Simulation summary

S1 Se1 Zr1 [Cm, no. 8], two-dimensional crystal, 2 monolayers; rVV10; energy of cleavage 0.40 J/m²
Ga2 Se1 Te1 [Cm, no. 8], two-dimensional crystal, 1 layer thick; PBE+D3(BJ); energy of cleavage 0.31 J/m²
Cd1 Cl2 [R-3m, no. 166], two-dimensional crystal, 2 monolayers; PBE+D3(BJ); energy of cleavage 0.20 J/m²
Mo1 S4 Ta1 [Pm, no. 6], two-dimensional crystal, 1 layer thick; PBE+D3(BJ); energy of cleavage 0.58 J/m²
Sn4SSe2Te [Pm], sheet, 1 layer; rev-vdW-DF2 (remark: doubtful); energy of cleavage 0.50 J/m²
Pt3 Se4 Te2 [P3m1, no. 156], two-dimensional crystal, 2 monolayers; vdW-DF-cx; energy of cleavage 0.60 J/m²
tetradymite-type Bi2Se2Te, two-dimensional crystal, 3 monolayers; PET-MAD-S 1.6+D3(BJ) (machine-learned potential); energy of cleavage 0.35 J/m²
3R-MoTe2 [R3m], sheet, 2 layers; rVV10; energy of cleavage 0.46 J/m²
Nb1 Se4 W1 [Cm, no. 8], two-dimensional crystal, 3 monolayers; PBE+D3(BJ); energy of cleavage 0.65 J/m²
In2 Se1 Te1 [R3m, no. 160], two-dimensional crystal, 1 layer thick; PBE+D3(BJ); energy of cleavage 0.31 J/m²
W2CrMoO12 [Cm], sheet, 1 layer; rVV10; energy of cleavage 0.44 J/m²
Ge1 S4 Sn1 [P2/m, no. 10], two-dimensional crystal, 2 monolayers; PBE+D3(BJ); energy of cleavage 0.34 J/m²
Bi4Sb2Te9 [C2/m], sheet, 2 layers; PET-MAD-S 1.6+D3(BJ) (machine-learned potential); energy of cleavage 0.33 J/m²
ZnCl2 [P42/nmc], sheet, 1 layer; PET-OMAD-S+D3(BJ) (machine-learned potential); energy of cleavage 0.26 J/m²
Janus PtSSe, two-dimensional crystal, 1 layer thick; PBE+D3(BJ); energy of cleavage 0.65 J/m²
Br2 Cr2 I1 Sb1 [Pmm2, no. 25], two-dimensional crystal, 1 layer thick; rev-vdW-DF2 (remark: doubtful); energy of cleavage 0.30 J/m²
Ge1 S1 Se1 [P3m1, no. 156], two-dimensional crystal, 1 layer thick; PBE+D3(BJ); energy of cleavage 0.37 J/m²
3R-MoS2 [R3m, no. 160], two-dimensional crystal, 3 monolayers; MACE-MPA-0+D3(BJ) (machine-learned potential); energy of cleavage 0.63 J/m²
MgSbSe3 [R-3], sheet, 1 layer; PBE+D3(BJ); energy of cleavage 0.36 J/m²
TaWS2Te2 [Cm], sheet, 1 layer; rev-vdW-DF2; energy of cleavage 0.44 J/m²
TaWSe4 [Pmmn], sheet, 1 layer; PBE+D3(BJ); energy of cleavage 0.60 J/m²
O4 Pb1 Sn3 [Amm2, no. 38], two-dimensional crystal, 2 monolayers; SevenNet-0+D3(BJ) (machine-learned potential); energy of cleavage 0.49 J/m²
1T-SnSSe, two-dimensional crystal, 4 monolayers; PBE+D3; energy of cleavage 0.31 J/m²
In2SeS [R3m], sheet, 1 layer; PET-OMAD-S+D3(BJ) (machine-learned potential); energy of cleavage 0.48 J/m²
6R-TaS2 [R3m, no. 160], two-dimensional crystal, 4 monolayers; PBE+D3(BJ); energy of cleavage 0.67 J/m²
GeSb2Te4 [R3m], sheet, 1 layer; optB88-vdW; energy of cleavage 0.41 J/m²
Hf3 S8 Ti1 [P2/m, no. 10], two-dimensional crystal, 1 layer thick; r2SCAN+D3(BJ); energy of cleavage 0.35 J/m²
Bi3SbSe3Te3 [Pm], sheet, 2 layers; PET-OMAD-S+D3(BJ) (machine-learned potential); energy of cleavage 0.69 J/m²
β-InSe [P6_3/mmc, no. 194], two-dimensional crystal, 3 monolayers; SevenNet-0+D3(BJ) (machine-learned potential); energy of cleavage 0.29 J/m²
Te2 W1 [R3m, no. 160], two-dimensional crystal, 2 monolayers; rVV10; energy of cleavage 0.46 J/m²
S1 Te1 W1 [R3m, no. 160], two-dimensional crystal, 2 monolayers; PBE+D3(BJ); energy of cleavage 0.79 J/m²
In4 S1 Se3 [Cm, no. 8], two-dimensional crystal, 2 monolayers; r2SCAN+D3(BJ); energy of cleavage 0.25 J/m²